tetragonal Al2ZnRh4Sc (P4/mmm, no. 123) was studied in r²SCAN, where its absorption of a small sphere in water (400 to 700 nm) equals 15 μm²/μm³ and its absorption of a small sphere in water (700 to 1350 nm) equals 5.5 μm²/μm³. Within r²SCAN, trigonal SnSrGe (P3m1, no. 156) is found to have an absorption of a small sphere in water (400 to 700 nm) of 8.4 μm²/μm³ and an absorption of a small sphere in water (700 to 1350 nm) of 2.2 μm²/μm³. Within r²SCAN, rhombohedral Pt4Th3 (R-3, no. 148) is found to have an absorption of a small sphere in water (400 to 700 nm) of 15 μm²/μm³ and an absorption of a small sphere in water (700 to 1350 nm) of 5.5 μm²/μm³. Within r²SCAN, monoclinic Zn3Pd2Sr2 (C2/m, no. 12) is found to have an absorption of a small sphere in water (400 to 700 nm) of 30 μm²/μm³ and an absorption of a small sphere in water (700 to 1350 nm) of 5.7 μm²/μm³. Within r²SCAN, Ag2InAl (C2/m) is found to have an absorption of a small sphere in water (400 to 700 nm) of 9.2 μm²/μm³ and an absorption of a small sphere in water (700 to 1350 nm) of 2.9 μm²/μm³. Within r2SCAN+rVV10, rhombohedral Sn3BiTe4 (R-3m, no. 166) is found to have an absorption of a small sphere in water (400 to 700 nm) of 8.6 μm²/μm³ and an absorption of a small sphere in water (700 to 1350 nm) of 2.3 μm²/μm³. Within r²SCAN, MoPd4Pt4 (I4/mmm) is found to have an absorption of a small sphere in water (400 to 700 nm) of 8.7 μm²/μm³ and an absorption of a small sphere in water (700 to 1350 nm) of 2.1 μm²/μm³. Within r²SCAN, tetragonal ThLa2 (I4/mmm, no. 139) is found to have an absorption of a small sphere in water (400 to 700 nm) of 10 μm²/μm³ and an absorption of a small sphere in water (700 to 1350 nm) of 2.6 μm²/μm³. Within r²SCAN, Mg2Ti (P-3m1) is found to have an absorption of a small sphere in water (400 to 700 nm) of 12 μm²/μm³ and an absorption of a small sphere in water (700 to 1350 nm) of 2.6 μm²/μm³. Within r²SCAN, MgPd2 (Pnma) is found to have an absorption of a small sphere in water (400 to 700 nm) of 21 μm²/μm³ and an absorption of a small sphere in water (700 to 1350 nm) of 4.5 μm²/μm³. Within r²SCAN, hexagonal SnPtNi4 (P6/mmm, no. 191) is found to have an absorption of a small sphere in water (400 to 700 nm) of 19 μm²/μm³ and an absorption of a small sphere in water (700 to 1350 nm) of 4.8 μm²/μm³. Within r²SCAN, CoNiGa2 (P4/mmm) is found to have an absorption of a small sphere in water (400 to 700 nm) of 19 μm²/μm³ and an absorption of a small sphere in water (700 to 1350 nm) of 9.7 μm²/μm³. tetragonal AlZn4Ba2Ge3 (P-4m2, no. 115) was studied in r²SCAN, where its absorption of a small sphere in water (400 to 700 nm) equals 11 μm²/μm³ and its absorption of a small sphere in water (700 to 1350 nm) equals 7.0 μm²/μm³. Within r²SCAN, tetragonal GaIn4Mg3Ba2 (P-4m2, no. 115) is found to have an absorption of a small sphere in water (400 to 700 nm) of 16 μm²/μm³ and an absorption of a small sphere in water (700 to 1350 nm) of 6.7 μm²/μm³. Within r²SCAN, cubic NiZrSb (F-43m, no. 216) is found to have an absorption of a small sphere in water (400 to 700 nm) of 6.4 μm²/μm³ and an absorption of a small sphere in water (700 to 1350 nm) of 9.8 μm²/μm³. BaAg3Ga2 (C2/m) was studied in r²SCAN, where its absorption of a small sphere in water (400 to 700 nm) equals 29 μm²/μm³ and its absorption of a small sphere in water (700 to 1350 nm) equals 3.9 μm²/μm³.